Computed values

Th2Pd2In (P4/mbm), (100) surface, 15.6 Å film; DFT (PBEsol); theoretical bandgap energy 0.00 eV